{"formula": "monoclinic Os2FeO6", "sg": "P2_1/c", "xc": "DFT (r2SCAN)", "largest spin moment on one atom [μB]": 4.020}